{"formula": "HfO2", "sg": "Pca21", "case": "Al on Hf's site next to Si on Hf's site", "xc": "PBE0", "remark": "the host may rearrange around Al_Hf–Si_Hf(+1)", "E_bind (positive if bound) for Al_Hf⁰ + Si_Hf⁺¹ → (Al_Hf-Si_Hf)⁺¹ [eV]": 0.57}